Computed values

[r2SCAN ΔSCF on r2SCAN+rVV10 geometries] adsorbate-free Cu(111), surface Cu atom (bonded to 9 Cu, and to N of the adsorbate; 0.2 Å above the adsorbate-free surface's top heavy atom) beside intact adsorbed (3-aminopropyl)triethoxysilane, surface coverage 0.67 nm⁻² (remark: its lab check passed, but had no case like this): binding energy of the Cu 2p3/2 photoemission line (zero at the Fermi level, calibrated using one measured line) = 932.52 eV, Cu 2p3/2 binding energy shift relative to the substrate peak = -0.28 eV, Cu 2p3/2 BE shift from the substrate line (initial-state part only) = -0.21 eV, final-state term of ΔE_B(Cu 2p3/2) relative to the substrate peak = -0.07 eV